First-principles data

[DFT-r2SCAN] W2N3 in Cm: density = 12.52 g/cm³, energy above competing phases = -112 meV/atom, cohesive energy = 6.62 eV/atom, states at Fermi level = 0.02 per eV per atom
[r2SCAN+D4] BiGeSe₂I in C2/m: volume = 29.2 Å³ per atom
[r2SCAN, against HSE06's band edges] Zn₂Be₂MgPo₅ in C2, hydrogen interstitial: defect's donor level, below the conduction-band bottom = 0.84 eV, defect's acceptor level, above the valence-band top = 0.55 eV, defect's deepest level, from the nearer band edge = 0.55 eV, formation energy of interstitial H⁺ at the valence-band top, from H2 gas = 1.23 eV
[DFT-HSE06] InSnF5 in P2/c: computed least direct gap = 4.30 eV, computed band gap with spin-orbit coupling = 4.29 eV
[DFT-r2SCAN] Nb3MoMnBeSi2 in C2/m: volume = 14.4 Å³ per atom
[DFT-r2SCAN] RbPb26Se26F in R3m, (10-14) surface: surface energy = 0.32 J/m²
[DD-r2SCANH with spin-orbit coupling] Cu2MgTiO4 in C2/m: excess of the least direct gap over the band gap by DD-r2SCANH = 0.06 eV
[DFT-r2SCAN] ZnCo₂W in Fm3̄m: volume = 12.3 Å³ per atom